Calculated properties

At the MACE-MPA-0+D3(BJ) (machine-learned potential) level, InGa₅Se₄S₂ (Cm, no. 8) (biaxial ε∥ = +1.2%, (100) plane) shows a mean atomic volume of 24.9 A^3/atom.
At the DFT-r2SCAN level, Ga2AlP2As (P3m1) shows a polycrystalline transverse sound velocity of 3.635 km/s and an elastic Debye temperature θD of 434.0 K.